Simulation summary

Formula	Space group	Functional	Lowest ω_opt(Γ) (< 0 if imaginary) [1/cm]
LuFeSi	Pnma	DFT-PBEsol	96.10
Y2RuCo3	R-3m	PET-OMat-S (machine-learned potential)	79.31